| Crystal | Symmetry | Case | Method | Surface energy [J/m²] |
|---|---|---|---|---|
| VMo | P4/nmm, no. 129 | (101) facet, 10.9 Å film | r²SCAN | 3.1 |
| W6Ni7 | R-3m, no. 166 | (10-11) facet, 12.1 Å film | EAM (force field) | 2.7 |